At the r2SCAN+rVV10 level, a Cl atom (bonded to Hf; one of 4 alike) of intact adsorbed HfCl4 on amorphous Al2O3 with 7.2 F atoms/nm² (coverage 0.90 per nm²) (remark: one small patch, and a learned potential made the glass; the surface is metastable, as it has a lower form; at best metastable, as a reacted form is lower) shows a Cl–Hf bond length of 2.34 angstrom and a height relative to the topmost heavy atom of the surface before adsorption of 0.3 angstrom.

According to r2SCAN+rVV10, a Cl atom (bonded to Hf; one of 2 alike) of intact adsorbed HfCl4 on clean Si(100)-p(2×2) with buckled dimers (coverage 0.85 per nm²) (remark: at best metastable, as a reacted form is lower) has a Cl–Hf bond length of 2.32 angstrom and a height relative to the topmost heavy atom of the surface before adsorption of 3.6 angstrom.

At the r2SCAN+rVV10 level, a Cl atom (in ClHf; bonded to Hf) of the adsorbed product of the step O-H* + (O)2HfCl2* → (O)3HfCl* + HCl (earlier: HfCl4 binds at O-H and loses Cl as HCl, then the grafted group loses Cl as HCl to another O-H) on amorphous SiO2 surface at a coverage of 4.1 OH per nm² (coverage 0.69 per nm²) (remark: one small patch, and a learned potential made the glass; the surface is metastable, as it has a lower form; the product may have lower forms) shows a Cl–Hf bond length of 2.33 angstrom and a height relative to the topmost heavy atom of the surface before adsorption of 2.6 angstrom.

According to r2SCAN+rVV10, a Cl atom (bonded to Hf of the surface; accepting an H bond from O) of reacted Si2Cl6 (split into Cl5Si2 (on Hf and O) and Cl (on Hf)) on hydroxylated monoclinic HfO2(-111), with 2.3 terminal OH and 2.3 bridging OH per nm² (coverage 0.76 per nm²) (remark: other products may be lower) has a bond length between adsorbate Cl and surface Hf of 2.48 angstrom, a H···A distance as acceptor A in O–H···A of 2.44 angstrom and a height relative to the topmost heavy atom of the surface before adsorption of 0.7 angstrom.

At the r2SCAN+rVV10 level, a Cl atom (bonded to Hf; accepting an H bond from O; one of 4 alike) of intact adsorbed HfCl4 on (111) face of TiN with a full O adlayer, one-third H-capped, occupying the positions of the missing next N layer (coverage 1.08 per nm²) (remark: an idealized termination) shows a Cl–Hf bond length of 2.43 angstrom, a H···A distance as acceptor A in O–H···A of 2.09 angstrom and a height relative to the topmost heavy atom of the surface before adsorption of 2.6 angstrom.

According to r2SCAN+rVV10, a Cl atom (in Cl3Hf; bonded to Hf, and to Si of the surface; one of 2 alike) of reacted HfCl4 (split into Cl3Hf (on Co and Si) and Cl (on Co and Si)) on bare CoSi2(111) slab whose topmost trilayer is Si–Co–Si (coverage 0.91 per nm²) (remark: other products may be lower) has a Cl–Hf bond length of 2.51 angstrom, a bond length between adsorbate Cl and surface Si of 2.34 angstrom and a height relative to the topmost heavy atom of the surface before adsorption of 2.3 angstrom.

At the r2SCAN+rVV10 level, a Cl atom (bonded to Hf; one of 4 alike) of intact adsorbed HfCl4 on Si0.5Ge0.5(100)-(2×1), with one H on each dimer atom (coverage 0.82 per nm²) (remark: one random arrangement of the alloy) shows a Cl–Hf bond length of 2.31 angstrom and a height relative to the topmost heavy atom of the surface before adsorption of 4.2 angstrom.

According to r2SCAN+rVV10, a Cl atom (bonded to Hf; accepting an H bond from O; one of 4 alike) of intact adsorbed HfCl4 on hydroxylated MgO(111), with 13.1 bridging OH per nm² (coverage 1.09 per nm²) has a Cl–Hf bond length of 2.44 angstrom, a H···A distance as acceptor A in O–H···A of 2.19 angstrom and a height relative to the topmost heavy atom of the surface before adsorption of 2.8 angstrom.

According to r2SCAN+rVV10, a Cl atom (bonded to Hf; one of 4 alike) of intact adsorbed HfCl4 on AlN(10-10), with one NH2 on each top Al and one H on each top N (coverage 1.08 per nm²) has a Cl–Hf bond length of 2.36 angstrom and a height relative to the topmost heavy atom of the surface before adsorption of 3.2 angstrom.

According to r2SCAN+rVV10, a Cl atom (in Cl3Hf; bonded to Hf, and to Zr of the surface) of the adsorbed product of the step O-H* + HfCl4 → O-HfCl3* + HCl on (-111)-oriented monoclinic ZrO2 after surface hydroxylation (4.5 × 10¹⁴ OH/cm² in bridging sites) (coverage 0.75 per nm²) (remark: the product may have lower forms) has a Cl–Hf bond length of 2.63 angstrom, a bond length between adsorbate Cl and surface Zr of 2.77 angstrom and a height relative to the topmost heavy atom of the surface before adsorption of 1.2 angstrom.

According to r2SCAN+rVV10, a Cl atom (bonded to Hf, and to 2 Mo of the surface) of intact adsorbed HfCl4 on bare Mo(110) surface (coverage 0.89 per nm²) has a Cl–Hf bond length of 2.69 angstrom, a length of the shortest bond from chlorine to surface molybdenum of 2.57 angstrom, a d_max(Cl–Mo_surf) of 2.72 angstrom and a height relative to the topmost heavy atom of the surface before adsorption of 2.2 angstrom.

According to r2SCAN+rVV10, a Cl atom (bonded to Hf) of intact adsorbed HfCl4 on clean a-InGaZnO4 slab (coverage 0.86 per nm²) (remark: one small patch, and a learned potential made the glass) has a Cl–Hf bond length of 2.33 angstrom and a height relative to the topmost heavy atom of the surface before adsorption of 2.8 angstrom.